formula  symmetry  theory  remark  energy of mixing from Sc2InN3 and Sc2AlN3 in the C2/m structure [meV/atom]
Sc$_4$AlInN$_6$  Cm  B3LYP  doubtful: it includes the strain energy of another functional's geometry  1.281